ordered MgSn$_{0.5}$Si$_{0.5}$N$_2$ (C2, monoclinic) (+2.4% (001) biaxial strain) was studied in r2SCAN, where its longest distance from Mg to its first shell of neighbours equals 2.158 Å and its strain normal to the (001) plane equals -1.974 %.
orthorhombic MgSiN2 (Pna21) was studied in PBEsol, where its longest distance from Mg to its first shell of neighbours equals 2.122 Å.
Within PBE, ordered Mg$_{0.5}$Zn$_{0.5}$WO$_4$ (P2, monoclinic) (+2% (001) biaxial strain) is found to have a longest distance from Mg to its first shell of neighbours of 2.264 Å and a strain normal to the (001) plane of -1.391 %.
MgO$_3$Ti (C2/m, monoclinic) (+3% (001) biaxial strain) was studied in PBE, where its longest distance from Mg to its first shell of neighbours equals 2.000 Å and its strain normal to the (001) plane equals -2.698 %.
Mg$_3$MnO$_4$ (C2/m, monoclinic) (ε_[001] = -0.75%, uniaxial) was studied in PBEsol, where its longest distance from Mg to its first shell of neighbours equals 2.129 Å and its mean transverse strain equals 0.175 %.
MgZn7O8 (Pm) (+1.6% uniaxial strain along [010]) was studied in PBE, where its longest distance from Mg to its first shell of neighbours equals 1.999 Å and its mean transverse strain equals -0.569 %.
MgCdHg3ZnTe6 (P1) was studied in r2SCAN, where its longest distance from Mg to its first shell of neighbours equals 2.804 Å.
Within PBEsol, ordered Mg$_{0.2}$Cd$_{0.4}$Zn$_{0.4}$Te (Imm2, orthorhombic) (+1% (001) biaxial strain) is found to have a longest distance from Mg to its first shell of neighbours of 2.783 Å and a strain normal to the (001) plane of -1.268 %.
Within PBE, MgZnO2 (Pmn21) is found to have a longest distance from Mg to its first shell of neighbours of 1.995 Å.
Within LDA, MgZn2O3 (Cm) (+1.5% biaxial strain in the (001) plane) is found to have a longest distance from Mg to its first shell of neighbours of 1.964 Å and a strain normal to the (001) plane of -1.825 %.
Within rev-vdW-DF2, MgPbSSe (Pm, monoclinic) (remark: doubtful) is found to have a longest distance from Mg to its first shell of neighbours of 3.068 Å.
forsterite (Mg$_2$O$_4$Si) was studied in r2SCAN, where its longest distance from Mg to its first shell of neighbours equals 2.201 Å.
MgO$_3$Sn$_2$ (P2$_1$/m, monoclinic) (ε_[010] = -1.2%, uniaxial) was studied in PBE+D3(BJ), where its longest distance from Mg to its first shell of neighbours equals 2.018 Å and its mean transverse strain equals 0.615 %.
Ca$_3$F$_8$Mg (Cmmm, orthorhombic) was studied in PBE, where its longest distance from Mg to its first shell of neighbours equals 2.298 Å.
MgCdW2O6 (Pmn21) was studied in PBEsol, where its longest distance from Mg to its first shell of neighbours equals 2.434 Å.
Within PBEsol, ordered Mg$_{0.5}$Cd$_{0.5}$S$_{0.5}$Se$_{0.5}$ (Pmm2, orthorhombic) (ε_[010] = -1%, uniaxial) is found to have a longest distance from Mg to its first shell of neighbours of 2.558 Å and a mean transverse strain of 0.364 %.
MgCoO2 (Pmmm) (+2% biaxial strain in the (100) plane) was studied in LDA, where its longest distance from Mg to its first shell of neighbours equals 2.119 Å and its strain normal to the (100) plane equals -1.429 %.
Within LDA, MgZnCu (Imma) (+2.4% uniaxial strain along [100]) is found to have a longest distance from Mg to its first shell of neighbours of 3.048 Å.
Within r2SCAN, ordered Mg$_{0.2}$Cd$_{0.6}$Zn$_{0.2}$Te (Cm, monoclinic) (+2% (001) biaxial strain) is found to have a longest distance from Mg to its first shell of neighbours of 2.812 Å and a strain normal to the (001) plane of -2.203 %.
high-temperature clinoenstatite (MgSiO3) (C2/c) (+2% uniaxial strain along [010]) was studied in PBEsol, where its longest distance from Mg to its first shell of neighbours equals 2.327 Å and its mean transverse strain equals -0.513 %.
ordered Mg$_{1.5}$Zn$_{1.5}$Al$_2$N$_4$ (C2, monoclinic) (ε_[010] = -3%, uniaxial) was studied in r2SCAN, where its longest distance from Mg to its first shell of neighbours equals 2.419 Å and its mean transverse strain equals 1.326 %.
Within PBEsol, MgO$_4$PtTi (Imma, orthorhombic) (ε_[001] = +2%, uniaxial) is found to have a longest distance from Mg to its first shell of neighbours of 2.080 Å and a mean transverse strain of -0.661 %.
MgSnO2 (Imma) (at 2 GPa) was studied in PBE+D3(BJ), where its longest distance from Mg to its first shell of neighbours equals 1.997 Å and its change in volume equals -5.117 %.
Within PBEsol, inverse spinel Ga$_2$MgO$_4$ (Imma, orthorhombic) is found to have a longest distance from Mg to its first shell of neighbours of 2.062 Å.